## MgHgPb2As4 (I-4, tetragonal), +1% biaxial strain in the (001) plane, other dimensions held
r²SCAN results
mean distance to the nearest neighbour: 2.671 Å
shortest distance from As to its first shell of neighbours: 2.643 Å
longest distance from As to its first shell of neighbours: 2.739 Å

## Co3Ir2Si5 (C2/m, monoclinic), +1.6% uniaxial strain along [100], other dimensions held
r²SCAN results
mean distance to the nearest neighbour: 2.318 Å
shortest distance from Ir to its first shell of neighbours: 2.389 Å
longest distance from Ir to its first shell of neighbours: 2.852 Å

## MgIn2 (I4/mmm), +4.5% uniaxial strain along [110], other dimensions held
GGA-PBEsol results
mean distance to the nearest neighbour: 3.150 Å
shortest distance from In to its first shell of neighbours: 3.150 Å
longest distance from In to its first shell of neighbours: 3.369 Å

## Nb2PtAl3 (P63/mmc, hexagonal), on the lattice of Nb2NiAl3
r²SCAN results
mean distance to the nearest neighbour: 2.570 Å
mean distance from the Pt site to its 6 nearest neighbours: 2.473 Å

## VPtAl (P63/mmc), on the lattice of MnPtAl
r²SCAN results
mean distance to the nearest neighbour: 2.583 Å
mean distance from the V site to its 14 nearest neighbours: 2.838 Å

## NbW2 (Fd-3m, cubic), on the lattice of ZrW2
r²SCAN results
mean distance to the nearest neighbour: 2.855 Å
mean distance from the Nb site to its 16 nearest neighbours: 3.201 Å

## PbNa2GeO4 (I222, orthorhombic), on the lattice of PbAg2GeO4
r²SCAN results
mean distance to the nearest neighbour: 2.024 Å
mean distance from the Na site to its 4 nearest neighbours: 2.305 Å

## ZrNbSe2Te2 (P-3m1, trigonal), on the lattice of ZrTiSe2Te2
r2SCAN+rVV10 results
mean distance to the nearest neighbour: 2.762 Å
mean distance from the Nb site to its 6 nearest neighbours: 2.655 Å

## BaPbTi2O6 (Amm2), +2.4% uniaxial strain along [010], other dimensions held
r²SCAN results
mean distance to the nearest neighbour: 2.027 Å
shortest distance from O to its first shell of neighbours: 1.853 Å
longest distance from O to its first shell of neighbours: 2.000 Å

## Sn2HfGeO6 (R3), on the lattice of Sn2HfSiO6
r2SCAN+rVV10 results
mean distance to the nearest neighbour: 1.957 Å
mean distance from the Ge site to its 6 nearest neighbours: 1.896 Å

## Au3NbS3Se (R3m), on the lattice of Ag3NbS3Se
GGA-PBEsol results
mean distance to the nearest neighbour: 2.417 Å
mean distance from the Au site to its 4 nearest neighbours: 2.526 Å

## SrCaFeN2 (C2/m, monoclinic), on the lattice of BaCaFeN2
GGA-PBEsol results
mean distance to the nearest neighbour: 2.078 Å
mean distance from the Sr site to its 4 nearest neighbours: 2.682 Å

## Pd4NiCuSn2 (Pmmm, orthorhombic), +1.5% shear strain between [010] and [001]
r²SCAN results
mean distance to the nearest neighbour: 2.693 Å
shortest distance from Ni to its first shell of neighbours: 2.668 Å
longest distance from Ni to its first shell of neighbours: 2.802 Å

## B2AsBi (R3m, rhombohedral), +2% uniaxial strain along [11-20], other dimensions held
r²SCAN results
mean distance to the nearest neighbour: 2.162 Å
shortest distance from Bi to its first shell of neighbours: 2.284 Å
longest distance from Bi to its first shell of neighbours: 2.400 Å

## TaPd2Cu (Fmmm, orthorhombic), on the lattice of VPd2Cu
r²SCAN results
mean distance to the nearest neighbour: 2.679 Å
mean distance from the Ta site to its 12 nearest neighbours: 2.694 Å

## TiCr5Ga2 (P-4m2, tetragonal), +1.5% uniaxial strain along [100]
r²SCAN results
remark: doubtful
mean distance to the nearest neighbour: 2.313 Å

## Ti3Pt4 (I4/mmm, tetragonal), on the lattice of Ti3Cu4
r²SCAN results
mean distance to the nearest neighbour: 2.528 Å
mean distance from the Pt site to its first shell of neighbours: 2.740 Å

## Hf3B2 (P4/mbm, tetragonal), on the lattice of Ta3B2
r²SCAN results
mean distance to the nearest neighbour: 2.190 Å
mean distance from the Hf site to its first shell of neighbours: 2.593 Å

## BaAg2MnS4 (I222, orthorhombic), +0.75% shear strain between [001] and [100]
GGA-PBEsol results
mean distance to the nearest neighbour: 2.380 Å
shortest distance from S to its first shell of neighbours: 2.194 Å
longest distance from S to its first shell of neighbours: 2.694 Å

## Ge2PbC2 (Ima2, orthorhombic), on the lattice of Ge2SnC2
r²SCAN results
mean distance to the nearest neighbour: 1.957 Å
mean distance from the Pb site to its 3 nearest neighbours: 2.639 Å

## Ba2CuO3 (Immm), +3.6% biaxial strain in the (001) plane, other dimensions held
r²SCAN results
mean distance to the nearest neighbour: 2.224 Å
shortest distance from O to its first shell of neighbours: 1.919 Å
longest distance from O to its first shell of neighbours: 2.132 Å

## KGaGeO4 (I-4, tetragonal), -3% uniaxial strain along [110], other dimensions held
r²SCAN results
mean distance to the nearest neighbour: 1.871 Å
shortest distance from Ge to its first shell of neighbours: 1.718 Å
longest distance from Ge to its first shell of neighbours: 1.801 Å

## MgAuAs (P63/mmc), on the lattice of MgAuP
r²SCAN results
mean distance to the nearest neighbour: 2.608 Å
mean distance from the As site to its 3 nearest neighbours: 2.406 Å

## VTiMoS6 (P3m1, trigonal), on the lattice of WTiMoS6
r2SCAN+D3(BJ) results
mean distance to the nearest neighbour: 2.393 Å
mean distance from the V site to its 6 nearest neighbours: 2.367 Å

## Ta2GaCl6 (C2/m, monoclinic), -1.5% biaxial strain in the (001) plane, other dimensions held
r2SCAN+rVV10 results
mean distance to the nearest neighbour: 2.551 Å
shortest distance from Cl to its first shell of neighbours: 2.486 Å
longest distance from Cl to its first shell of neighbours: 2.540 Å

## perovskite bismuth indate (Pna21, orthorhombic), +2.25% biaxial strain in the (100) plane, other dimensions held
r²SCAN results
mean distance to the nearest neighbour: 2.166 Å
shortest distance from O to its first shell of neighbours: 2.159 Å
longest distance from O to its first shell of neighbours: 2.489 Å

## Mn4GaAlN2 (P-6m2, hexagonal), on the lattice of Ti4GaAlN2
GGA-PBEsol results
mean distance to the nearest neighbour: 2.225 Å
mean distance from the Mn site to its 3 nearest neighbours: 2.015 Å

## Ti8W (I4/mmm, tetragonal), on the lattice of V8W
GGA-PBEsol results
mean distance to the nearest neighbour: 2.556 Å
mean distance from the Ti site to its first shell of neighbours: 2.694 Å

## GaSCl (Amm2, orthorhombic), +1.5% biaxial strain in the (001) plane, other dimensions held
HSE06+D3 results
mean distance to the nearest neighbour: 2.147 Å
shortest distance from Cl to its first shell of neighbours: 2.124 Å
longest distance from Cl to its first shell of neighbours: 2.124 Å

## Cs2Ba2AsSb (P4mm, tetragonal)
GGA-PBEsol results
remark: doubtful
mean distance to the nearest neighbour: 3.408 Å
lattice constant a: 5.725 Å

## La2Co4InGa3 (P-4m2), +1% uniaxial strain along [001], other dimensions held
r²SCAN results
mean distance to the nearest neighbour: 2.590 Å
shortest distance from La to its first shell of neighbours: 3.151 Å
longest distance from La to its first shell of neighbours: 3.489 Å

## MnFe2Al (P4/mmm, tetragonal), on the lattice of MnFe2Ga
GGA-PBEsol results
mean distance to the nearest neighbour: 2.507 Å
mean distance from the Al site to its 12 nearest neighbours: 2.538 Å